Calculations on alpha-Ca3N2 (at 300 kelvin) with DFT (r2SCAN) yield a lattice thermal conductivity (k_L) of 6.8 W/(m·K), a κ_L at 100 nm grain size of 4.3 W/(m·K) and a lattice thermal diffusivity of 3.6 mm²/s.